PBEsol+U predicts that substitutional Br on the O site (4-fold site) in GdFeO3-type LaTiO3 (1 out of 24) has a near-Fermi-level density of states (DOS, window half-width ≈ 0.4 eV) of 0.488 states/eV per atom.
r2SCAN meta-GGA predicts that Fe substituting for Pd (site 2 of 4) in Y2Pd9Te (space group P4/mmm) (1 in 36) has a near-Fermi-level density of states (DOS, window half-width ≈ 0.4 eV) of 0.473 states/eV per atom, a near-E_F spin polarization of -9.33 %, a M_tot per cell of 3.984 μB and a largest atomic spin magnetic moment of 3.425 μB.
DFT (PBEsol) predicts that Ruddlesden-Popper Sr3Fe2O6 (remark: not the ground state) has a near-Fermi-level density of states (DOS, window half-width ≈ 0.4 eV) of 0.418 states/eV per atom, a near-E_F spin polarization of -64.03 % and a largest atomic spin magnetic moment of 3.236 μB.
DFT (PBEsol) predicts that monoclinic ScAg8Zn4 (space group C2/m, No. 12) has a near-Fermi-level density of states (DOS, window half-width ≈ 0.4 eV) of 0.435 states/eV per atom.
DFT (PBEsol) gives tetragonal Ba2AgZn3Sb4 (space group P-4m2, No. 115) (remark: doubtful) a near-Fermi-level density of states (DOS, window half-width ≈ 0.4 eV) of 0.281 states/eV per atom.
vdW-DF-cx predicts that Ga substituting for Al in W3Mo3Al2 (space group R32) (1 in 8) has a near-Fermi-level density of states (DOS, window half-width ≈ 0.4 eV) of 0.409 states/eV per atom.
HSE12 predicts that rhombohedral Ni5Sn (space group R32, No. 155) (remark: doubtful: the cells may be in different spin or electronic states, so their differences needn't come from the stated change) has a near-Fermi-level density of states (DOS, window half-width ≈ 0.4 eV) of 0.283 states/eV per atom, a near-E_F spin polarization of -18.00 % and a largest atomic spin magnetic moment of 0.957 μB.
DFT (PBEsol) predicts that neutral interstitial C in tetragonal CaBi (space group P4/mmm, No. 123) (cell size N_atoms = 32) (remark: doubtful) has a near-Fermi-level density of states (DOS, window half-width ≈ 0.4 eV) of 0.392 states/eV per atom.
rev-vdW-DF2 predicts that Se substituting for S (next to 3 Co and 1 S) in Co3CuS8 (space group R-3) (1 in 16) has a near-Fermi-level density of states (DOS, window half-width ≈ 0.4 eV) of 0.579 states/eV per atom.
r2SCAN meta-GGA gives orthorhombic LaRh2P2 (space group Fmmm, No. 69) a near-Fermi-level density of states (DOS, window half-width ≈ 0.4 eV) of 0.383 states/eV per atom.
HISS gives a neutral Cu vacancy in tetragonal SrCuGe (space group P4/nmm, No. 129) (cell size N_atoms = 24) a near-Fermi-level density of states (DOS, window half-width ≈ 0.4 eV) of 0.433 states/eV per atom.
r2SCAN meta-GGA predicts that orthorhombic ordered BaAg2Ga1.5Al0.5 (space group C222, No. 21) has a near-Fermi-level density of states (DOS, window half-width ≈ 0.4 eV) of 0.565 states/eV per atom.
DFT (PBEsol) predicts that tetragonal ordered TiAgCuAl0.5Ga0.5 (space group P-4m2, No. 115) (remark: doubtful: the cells may differ in a second way, such as a distortion that only some of them made, so their differences needn't come from the stated change) has a near-Fermi-level density of states (DOS, window half-width ≈ 0.4 eV) of 0.566 states/eV per atom.
HSE06 hybrid DFT predicts that substitutional F on the C site in hexagonal Ti3TaC2 (space group P63/mmc, No. 194) (1 out of 16) has a near-Fermi-level density of states (DOS, window half-width ≈ 0.4 eV) of 0.463 states/eV per atom.
TM gives substitutional Pd on the Pt site in rhombohedral Hf2V3Pt (space group R-3m, No. 166) (1 out of 4) a near-Fermi-level density of states (DOS, window half-width ≈ 0.4 eV) of 0.891 states/eV per atom.
DFT (PBEsol) predicts that a neutral Co vacancy in tetragonal CrCo2Ga (space group P4/mmm, No. 123) (cell size N_atoms = 32) has a near-Fermi-level density of states (DOS, window half-width ≈ 0.4 eV) of 0.903 states/eV per atom.